## YIn3O3 (P-3m1), no spin
r²SCAN results
energy of formation: -1.83 eV/atom

## NbWCo2 (C2/m)
r²SCAN results
energy of formation: -0.01 eV/atom

## AgPS4 (P-1)
rev-vdW-DF2 results
energy of formation: -0.08 eV/atom

## BiO5Sc2 (P2_1/c)
r2SCAN+rVV10 results
energy of formation: -2.84 eV/atom